Computed values

[GGA-PBE] Cu2GaInO4(11-20) surface (P-3m1), 4.8 Å film: ionization energy = 4.70 eV
[GGA-PBEsol] GdKO2(11-20) surface (R-3m), 5.2 Å film: ionization energy = 3.07 eV
[PBE+D4] Al4As4InSb(010) surface (Imm2), 8.2 Å film: ionization energy = 4.97 eV
[GGA-PBE] FeSbO4, (110) film, about 7 Å thick (on the ordered crystal's own axes): ionization energy = 6.15 eV
[r2SCAN+D3(BJ)] AgInTe2(100) surface (P-421m), 3.7 Å film: ionization energy = 5.22 eV
[GGA-PBE] GeMgO3(001) surface (C2/m), 22.9 Å film: ionization energy = 6.26 eV
[r2SCAN+D4] cubic Na3SbSe4 (I-43m), (001) surface, 7.4 Å film: ionization energy = 6.24 eV
[HSE06@PBE] BiSSbTe2, isolated sheet (remark: doubtful): ionization energy = 4.98 eV
[GGA-PBE] SnGe2SeTe2 (P3m1), (010) surface, 8.5 Å film: ionization energy = 4.72 eV
[GGA-PBEsol] rock-salt MgS (Fm-3m), (001) surface, 10.4 Å film: ionization energy = 5.58 eV
[PBE0@PBE] As2CdRbY(010) surface (Cmc21), 7.5 Å film: ionization energy = 4.09 eV
[optB88-vdW] ZrPtS2Se2 (Pm), sheet, 1 layer (remark: doubtful): ionization energy = 5.52 eV
[DFT-LDA] MoTe4W (Pmma), isolated sheet, 1 layer: ionization energy = 5.00 eV
[GGA-PBE] Ti2N2ClBr, neutral Br-on-Cl antisite in a sheet, 24-atom cell (remark: doubtful): ionization energy = 6.20 eV
[GGA-PBEsol] perovskite BaS3Zr(100) surface, 7.1 Å film: ionization energy = 6.03 eV
[r²SCAN] 6H-ZnS (P63mc), (10-10) surface, 11.1 Å film: ionization energy = 5.35 eV [lab value: ZnS (phase not stated): ionisation energy 7.5 eV]
[GGA-PBE] β-GaInO3(100) surface, 19.4 Å film: ionization energy = 6.63 eV
[PBE+D3(BJ)] InSb(110) surface, 4.7 Å film: ionization energy = 4.80 eV [lab value: ionisation energy 4.77 eV (single crystal, (110) face, 300 K, p-type, 5e14 cm-3, photoelectric emission)]
[DFT-LDA] alpha-BrNTi, isolated sheet, 1 layer: ionization energy = 6.36 eV
[GGA-PBE] zinc-blende BiGa(110) surface (F-43m), 9.0 Å film: ionization energy = 3.98 eV
[WC] As5GaIn4(11-20) surface (R3m), 8.5 Å film: ionization energy = 4.92 eV
[GGA-PBEsol] In3PAsSb (P3m1), (11-20) surface, 8.7 Å film: ionization energy = 4.86 eV
[PBEsol+D3(BJ)] tetragonal GeO2(100) surface, 4.5 Å film: ionization energy = 8.61 eV
[HSE] PtS2 (P-3m1), isolated sheet, 2 layers: ionization energy = 6.02 eV
[GGA-PBEsol] InAlSb2 (P3m1), (11-20) surface, 8.9 Å film: ionization energy = 4.92 eV
[WC] GaAlSbAs (R3m), (11-20) surface, 8.3 Å film: ionization energy = 4.94 eV
[r²SCAN] GeO4Sn(010) surface (Cmmm), 13.1 Å film: ionization energy = 7.78 eV
[GGA-PBEsol] CuLaOSe(100) surface (P4/nmm), 8.1 Å film: ionization energy = 3.67 eV
[r2SCAN+D3(BJ)] orpiment (As2S3), isolated sheet, 2 layers: ionization energy = 6.11 eV
[rev-vdW-DF2] InScSe3 (P3m1), isolated sheet, 1 layer (remark: doubtful): ionization energy = 4.95 eV
[GGA-PBE] GeSi3(100) surface (Pmn21), 11.6 Å film, hydrogen-capped: ionization energy = 4.58 eV
[DFT-LDA] SeTl(101) surface (I4/mcm), 5.2 Å film (remark: doubtful: the cells may differ in a second way, such as a distortion that only some of them made, so their differences needn't come from the stated change): ionization energy = 5.22 eV